ZrTe [P-6m2], Pb-on-Zr substitution (PbZr), 1 out of 18 by r2SCAN+SOC (remark: doubtful: it includes the strain energy of another functional's geometry) => ΔE_sub 3.25 eV
In5Bi [R32], (10-10) slab, 6.6 Å thick film by HSE12s (remark: doubtful: the cells may differ in a second way, such as a distortion that only some of them made, so their differences needn't come from the stated change) => work function Φ 3.97 eV